Within DFT-PBEsol, a (100) superlattice of rutile TiO2 and SnO2 (1 and 3 cation planes in turn, stress-free) (remark: not checked against measurements) is found to have an energy with respect to 0.25 rutile TiO2 + 0.75 rutile SnO2 of 43.1 meV per formula unit.